Calculated properties

Formula & Case & Theory & Remark & Result \\
\hline
a regular Si-N bond near the interface of Si4O5N2 on Si(001) & 0.9 Å into the Si from interface 1, total charge 0, reaction: Si-N + H2O → Si-OH + H-N & r2SCAN meta-GGA & one path at one site in one model; an end point may not be fully relaxed; not checked against measurements & ΔE‡ (forward) 3.72 eV; back-reaction barrier, E_b,rev 2.22 eV; energy of the final state relative to the initial state 1.50 eV \\
N dangling bond bonded to three Ga in the Al₂SiO₅/GaN(0001) interfacial region & 1.0 Å into the GaN from interface 2, the N face, (000-1), of GaN against Al2SiO5, total charge 0, reaction: N-H → bare N + H on a nearby anion & RPBE & one path at one site in one model; not checked against measurements & ΔE‡ (forward) 1.79 eV \\
Si₂Ge≡Ge• centre near the SiO₂/relaxed Si₀.₂₅Ge₀.₇₅(001) interface & 0.9 Å into the Si0.25Ge0.75 from interface 1, total charge 0, reaction: Ge-H → H in one of that atom's back bonds & r2SCAN meta-GGA & one path at one site in one model; the same calculation in HSE06 missed its lab check & ΔE‡ (forward) 1.56 eV \\
an O vacancy near the interface of amorphous La2O3 on amorphous SiO2 & 5.9 Å into the amorphous SiO2 from interface 1, total charge 0, reaction: Si-Si + HF → Si-F + H-Si & HISS & one path at one site in one model; an end point may not be fully relaxed; not checked against measurements & ΔE‡ (forward) 1.13 eV; back-reaction barrier, E_b,rev 2.96 eV; energy of the final state relative to the initial state -1.83 eV \\
Ga dangling bond backed by two As atoms and one O atom near the Al₂O₃ interface with the cation-terminated (001) face of In₀.₅Ga₀.₅As & 0.5 Å into the In0.5Ga0.5As from interface 2, the lower cation-terminated (001) face of In0.5Ga0.5As against Al2O3, total charge -1, reaction: Ga-H → bare Ga + H in a nearby bond & r2SCAN meta-GGA & one path at one site in one model; the bonds that change differ from those named; not checked against measurements & ΔE‡ (forward) 1.27 eV; back-reaction barrier, E_b,rev 0.42 eV; energy of the final state relative to the initial state 0.85 eV \\
germanium dangling bond back-bonded to three germanium atoms near the interface of SiO₂ with Ge(001) & 1.1 Å into the Ge from interface 2, total charge 0, reaction: Ge• + H2O → Ge-OH + H & HISS & one path at one site in one model; the released atom ends up bonded, not free; a higher saddle may be missing; not checked against measurements & ΔE‡ (forward) 1.84 eV; back-reaction barrier, E_b,rev 0.70 eV \\
dangling bond on an O atom bonded to three Hf, near the interface between amorphous HfO₂ and 1L MoS₂ & 1.4 Å into the amorphous HfO2 from interface 2, total charge 0, reaction: O-H → bare O + H on a nearby anion & HISS & one path at one site in one model; not checked against measurements & ΔE‡ (forward) 0.35 eV; back-reaction barrier, E_b,rev 0.46 eV; energy of the final state relative to the initial state -0.12 eV \\
O-vacancy defect near the interface between SiO₂ and Si(110) & 2.6 Å into the amorphous SiO2 from interface 1, total charge 0, reaction: Si-Si + H2 → Si-H + H-Si & r²SCAN+rVV10 & one path at one site in one model; may include a change elsewhere in the stack; not checked against measurements & ΔE‡ (forward) 2.17 eV; back-reaction barrier, E_b,rev 2.92 eV; energy of the final state relative to the initial state -0.74 eV \\
intact Si–O bond near the amorphous Y₂O₃/amorphous SiO₂ interface & 0.7 Å into the amorphous SiO2 from interface 1, total charge 0, reaction: among the atoms of Si-O + a free H atom, a step that breaks Y-O, Y-O and Si-O and forms Y-O, Y-O, Y-O and O-H & RPBE & one path at one site in one model; a more direct path may be much lower; an end point may not be fully relaxed; may include a change elsewhere in the stack; not checked against measurements & ΔE‡ (forward) 0.77 eV; back-reaction barrier, E_b,rev 1.39 eV \\
germanium dangling bond back-bonded to three germanium atoms near the interface of GeO₂ with Ge(001) & 1.5 Å into the Ge from interface 2, total charge 0, reaction: Ge• + NH3 → Ge-NH2 + H & HISS & one path at one site in one model; the bonds that change differ from those named; the released atom ends up bonded, not free; not checked against measurements & ΔE‡ (forward) 1.30 eV \\
regular Si-O bond near the interface of an amorphous SiO₂ film on β-Ga₂O₃(2̄01) & 1.7 Å into the amorphous SiO2 from interface 1, total charge 0, reaction: Si-O + H2O → Si-OH + H-O & RPBE & one path at one site in one model; the bonds that change differ from those named; not checked against measurements & ΔE‡ (forward) 0.12 eV; back-reaction barrier, E_b,rev 1.08 eV; energy of the final state relative to the initial state -0.96 eV \\
near-interface Si dangling bond with one Ge and two Si back-bonds at SiO₂-covered Si₀.₅Ge₀.₅(001) strained to Si & 0.8 Å into the Si0.5Ge0.5 from interface 2, total charge +1, reaction: Si-H + H on an anion → bare Si + H2 & r2SCAN meta-GGA & one path at one site in one model; the reactants have a lower arrangement; the same calculation in HSE06 missed its lab check & ΔE‡ (forward) 0.16 eV; energy of the final state relative to the initial state -0.21 eV \\
normal Hf–O bond near the HfO₂/GaN interface on the (0001) face & 1.4 Å into the amorphous HfO2 from interface 1, the Ga face, (0001), of GaN against HfO2, total charge 0, reaction: among the atoms of Hf-O + H2, a step that breaks H-H and forms O-H, Hf-H and Hf-H & r2SCAN meta-GGA & one path at one site in one model; a more direct path may be much lower; not checked against measurements & ΔE‡ (forward) 0.96 eV; back-reaction barrier, E_b,rev 0.98 eV \\
SiO₂ layer on Si₀.₇₅Ge₀.₂₅(110) strained to match silicon in-plane & Si dangling bond (backed by three Si, a centre of the Pb family) near the interface, 0.9 Å into the Si0.75Ge0.25 from interface 1, total charge -1, reaction: Si-H + H in a bond of the channel → bare Si + H2 & HISS & one path at one site in one model; the bonds that change differ from those named; the same calculation in HSE06 missed its lab check & ΔE‡ (forward) 0.91 eV; back-reaction barrier, E_b,rev 1.03 eV; energy of the final state relative to the initial state -0.12 eV \\
dangling bond of Si3≡C• type near the SiO₂ interface with both polar faces of 4H-SiC (model 2) & 0.8 Å into the 4H-SiC from interface 2, the C face, (000-1), of 4H-SiC against SiO2, total charge 0, reaction: C• + H2 → C-H + H & r²SCAN+rVV10 & one path at one site in one model; the same calculation in HSE06 missed its lab check & ΔE‡ (forward) 0.03 eV; back-reaction barrier, E_b,rev 0.22 eV; energy of the final state relative to the initial state -0.19 eV \\
O vacancy near the Al₂O₃/As-terminated GaAs(001) interface & 2.5 Å into the amorphous Al2O3 from interface 1, the upper As-terminated (001) face of GaAs against Al2O3, total charge +1, reaction: H in the O vacancy → the vacancy + H on a nearby anion & HSE06 hybrid DFT & one path at one site in one model; not checked against measurements & ΔE‡ (forward) 2.11 eV \\
a regular Hf-O bond near the interface of HfSiO4 on Si(001) & 1.4 Å into the amorphous HfSiO4 from interface 1, the upper (001) face of Si against HfSiO4, total charge 0, reaction: Hf-O + H2 → Hf-H + H-O & r2SCAN meta-GGA & one path at one site in one model; not checked against measurements & ΔE‡ (forward) 2.56 eV; back-reaction barrier, E_b,rev 0.22 eV; energy of the final state relative to the initial state 2.33 eV \\
near-interfacial V_O in model 2 of an amorphous HfO₂/SiO₂ bilayer, both layers amorphous & 5.3 Å into the amorphous SiO2 from interface 1, total charge 0, reaction: Si-Si + HF → Si-F + H-Si & r²SCAN+rVV10 & one path at one site in one model; not checked against measurements & ΔE‡ (forward) 1.20 eV; back-reaction barrier, E_b,rev 3.34 eV; energy of the final state relative to the initial state -2.13 eV \\
an In dangling bond (backed by two P and one O) near the interface of Al2O3 on In-terminated InP(001) & 0.4 Å into the InP from interface 2, the lower cation-terminated (001) face of InP against Al2O3, total charge 0, reaction: In-H → H in one of that atom's back bonds & HSE06 hybrid DFT & one path at one site in one model; the bonds that change differ from those named; not checked against measurements & ΔE‡ (forward) 1.21 eV \\
O vacancy near the interface of a-SiO₂ on ML MoS₂ & 4.5 Å into the amorphous SiO2 from interface 1, total charge 0, reaction: Si-Si + H2O → Si-OH + H-Si & HSE06+D3(BJ) & one path at one site in one model; may include a change elsewhere in the stack; the reactants have a lower arrangement; not checked against measurements & ΔE‡ (forward) 2.23 eV \\
a regular Al-O bond near the interface of Al2O3 on 4H-SiC(0001) & 1.3 Å into the amorphous Al2O3 from interface 1, the Si face, (0001), of 4H-SiC against Al2O3, total charge 0, reaction: Al-O + H2O → Al-OH + H-O & RPBE & one path at one site in one model; an end point may not be fully relaxed; not checked against measurements & ΔE‡ (forward) 1.17 eV; back-reaction barrier, E_b,rev 0.37 eV; energy of the final state relative to the initial state 0.80 eV \\
threefold-coordinated N with a dangling bond (bonded to two Ga and one Al) near SiO₂/Al₀.₂₅Ga₀.₇₅N interfaces on polar Al₀.₂₅Ga₀.₇₅N faces & 0.8 Å into the Al0.25Ga0.75N from interface 2, the N face, (000-1), of Al0.25Ga0.75N against SiO2, total charge 0, reaction: N-H + H′2 → N-H′ + HH′ & r2SCAN meta-GGA & one path at one site in one model; not checked against measurements & ΔE‡ (forward) 2.17 eV; back-reaction barrier, E_b,rev 2.17 eV; energy of the final state relative to the initial state 0.00 eV \\
V_N near the Al₀.₅Ga₀.₅N/GaN(0001) interface, with the Al₀.₅Ga₀.₅N pseudomorphic & 1.6 Å into the GaN from interface 1, the Ga face, (0001), of GaN against Al0.5Ga0.5N, total charge +2, reaction: H in the N vacancy → the vacancy + H on a nearby anion & HSE06 hybrid DFT & one path at one site in one model; not checked against measurements & ΔE‡ (forward) 2.34 eV; back-reaction barrier, E_b,rev 1.01 eV; energy of the final state relative to the initial state 1.33 eV \\
silicon dangling bond backed by one germanium, one oxygen and one silicon atom near the interface of HfO₂/SiO₂ on Si₀.₇₅Ge₀.₂₅(001) strained to the silicon lattice & 0.6 Å into the Si0.75Ge0.25 from interface 1, the upper (001) face of Si0.75Ge0.25 against SiO2, total charge 0, reaction: Si• + H2O → Si-OH + H & HSE06 hybrid DFT & one path at one site in one model; the released atom ends up bonded, not free; an end point may not be fully relaxed; the path dips below its start; not checked against measurements & ΔE‡ (forward) 0.44 eV \\
an O vacancy near the interface of amorphous ZrO2 on amorphous Al2O3 & 0.6 Å into the amorphous ZrO2 from interface 1, total charge 0, reaction: the O vacancy + H2 → 2 H on its cations & RPBE & one path at one site in one model; the H2 is bound to the site; an end point may not be fully relaxed; the start is hardly a minimum; the climb out of an intermediate well exceeds this barrier; more than one step, with one saddle converged; not checked against measurements & ΔE‡ (forward) 0.03 eV \\
O dangling bond (backed by one Al and one H) near the interface of amorphous Al2O3 on monolayer WSe2 & 0.9 Å into the amorphous Al2O3 from interface 2, total charge 0, reaction: O-H → bare O + H on a nearby anion & HISS & one path at one site in one model; not checked against measurements & ΔE‡ (forward) 0.96 eV; back-reaction barrier, E_b,rev 0.20 eV; energy of the final state relative to the initial state 0.76 eV \\